Simulation summary

| Crystal | Space group | Case | Theory | Remark | Result |
|---|---|---|---|---|---|
| Nb3V2CN4 | P3m1 | Bi substituting for Nb (site 1 of 3), 1 in 12 | r2SCAN meta-GGA | - | ΔE_sub 7.52 eV |
| Ta-W-Ru compound Ta3WRu2 | P4/mmm | (101) surface plane, 12.0 Å slab | r²SCAN+SOC | doubtful: it includes the strain energy of another functional's geometry | surface energy per unit area 3.27 J/m2 |
| Fe-Pt-Co compound Fe4Pt3Co | P-1 | - | DFT (PBEsol) | - | net spin moment 1.70 Bohr magnetons per atom |
| CsYCdBr6 | P312 | (11-20) surface, 10.7 Å film | HSE06 hybrid DFT | - | mean nearest-neighbour distance 2.791 angstrom; slab thickness between the outermost nuclei 11.13 angstrom; minimum interatomic distance 2.529 angstrom |
| Ba-Mg-Ag compound BaMgAg | Pnma | (001) surface plane, 9.0 Å slab | HSE06 hybrid DFT | - | electron work function 2.18 eV |
| Sr2Rh4AgSn3 | P-4m2 | neutral Sn vacancy (4-fold site), 30-atom cell, from the pure elements | r²SCAN+SOC | doubtful: it includes the strain energy of another functional's geometry | energy of formation 2.84 eV |
| Al4InPSb4 | I-4 | - | PET-OMAD-S (machine-learned potential) | without LO-TO splitting | highest-frequency Γ mode without LO–TO splitting 383 cm-1 |
| Zn5S3Se2 | Imm2 | (100) surface plane, 7.7 Å slab | HSE06 hybrid DFT | - | ionization potential (IP) 6.59 eV |
| LuIn8As9 | Cm | middle pair | r²SCAN+SOC | doubtful: it includes the strain energy of another functional's geometry | pair association energy (negative favors association) -0.022 eV |
| Mo-V-Co compound Mo2V3Co | R-3m | - | DFT (PBEsol) | - | E_form -0.02 eV atom⁻¹ |
| Mg-Pt-Pd compound Mg2PtPd | Cmmm | neutral platinum vacancy defect, supercell of 32 atoms | HSE06 hybrid DFT | - | density of states within about 0.4 eV of the Fermi energy 0.221 states/eV per atom |
| A15 Mo3Ge | - | gold incorporated on the molybdenum sublattice, 1 out of 24 | r²SCAN+SOC | - | density of states within about 0.4 eV of the Fermi energy 0.530 states/eV per atom |
| Zn6MgSe5Te2 | R3m | neutral selenium vacancy defect (site 1 of 5), supercell size: 42 atoms, reference: pure elements | OFR2 | doubtful: it includes the strain energy of another functional's geometry | energy of formation 3.75 eV |
| HgFr2F2Cl2 | I4/mmm | - | DFT (PBEsol) | - | hole effective mass m_h* harmonically averaged over directions 2.039 m_e; G_VRH 6.85 GPa; E_Hill 18.32 GPa; single-crystal elastic constant C11 37.07 GPa; single-crystal elastic constant C12 21.99 GPa |
| Ca2Ni2Ge | - | (100) film, about 9 Å thick (on the ordered crystal's own axes), with Li for the outermost Ca | HSE06 hybrid DFT | - | calculated band gap 0.00 eV |
| SnGeSSe | Pm | - | HSE06 hybrid DFT | - | calculated widest gap in the density of states around E_F 0.631 eV; calculated highest occupied to lowest unoccupied eigenvalue gap 0.631 eV |